CaZnIn₄(110) surface (space group Cmcm, no. 63), 4.3 Å thick / DFT-LDA (remark: doubtful: it includes the strain energy of another functional's geometry) / surface energy: 0.82 J/m²
WMn₂Ga(110) surface (space group P4/mmm, no. 123), 8.4 Å thick / r²SCAN (remark: doubtful) / surface energy: 1.87 J/m²
Rh5Ni4 (space group I4/mmm) / GGA-PBEsol / bulk modulus: 252 GPa
Pt₄In (space group I4/m, no. 87) / r²SCAN / volume: 16.1 Å³ per atom
WPtCu(100) surface (space group P4/nmm, no. 129), 6.9 Å thick / HSE / computed band gap: 0.00 eV
Sc₈C₃Se₄O (space group R-3m, no. 166), neutral scandium vacancy (next to 2 C and 1 O), 32-atom cell, chemical potentials of the pure elements / r²SCAN / formation energy: 3.46 eV
Sc₂HfCu, thin (110)-oriented layer, ca. 9 Å thick, in the ordered crystal's own setting, outermost Cu sites occupied by Au / HSE / work function: 3.36 eV
Sb3AsS6, sheet / r²SCAN (remark: doubtful) / ionization potential: 5.53 eV
ZrFe4Au (space group F-43m) / GGA-PBEsol / net spin moment of the cell: 29.59 μB / largest spin moment on one atom: 1.964 μB
Pd₇Ni₅(100) surface (space group C2/m, no. 12), 5.4 Å thick / r²SCAN / density of states within about 0.2 eV of the Fermi level: 0.877 states/eV per atom / spin polarisation near the Fermi level: -48.15 % / largest spin moment on one atom: 1.150 μB
FeRhCo₂(100) surface (space group I-4m2, no. 119), 5.4 Å thick / GGA-PBEsol / work function: 4.81 eV
GdPtSi, (110) film, about 7 Å thick, with Pd for the outermost Pt / HSE / work function: 3.75 eV